DFT results

crystal, case, method, remark, "O 1s binding energy shift in the initial-state approximation, relative to the O mean in the pristine film [eV]", "O 1s binding energy shift in the initial-state approximation, relative to the same atom without the defect [eV]"
glassy InGaZnO₄, "O atom (neighbours Ga at 1.87 Å (which has 4 O), Zn at 2.07 Å (2 O), In at 2.16 Å (5 O), Zn at 2.17 Å (4 O); 3.56 Å from the defect) at an O vacancy holding one H (charge -1; as H on metal; the missing O was bonded to 1 Ga and 2 Zn; nearest metals Zn at 1.9 Å, Ga at 2.0 Å, Zn at 2.1 Å, Ga at 2.6 Å and Zn at 2.9 Å)", r²SCAN, "not checked against measurements; a learned potential made the glass; metals trap two of the electrons, and in HSE06 such forms are almost never as stable as charge +1; includes a lasting rearrangement of the glass; without the cell's charged background, about 0.2 eV higher per unit of positive charge; with the core hole its sign may differ", 0.57, -0.33